Simulation summary

Ca₃LaY₂Te₆ (C2/m)
functional: r²SCAN+rVV10
absorption of a small sphere in water (400 to 700 nm): 7.1 μm²/μm³
absorption of a small sphere in water (700 to 1350 nm): 24 μm²/μm³